We ran DFT (PBEsol) on a freestanding sheet of Ga₂InSe₃ and found that its energy of mixing from GaSe and InSe as such sheets is 7.830 meV/atom.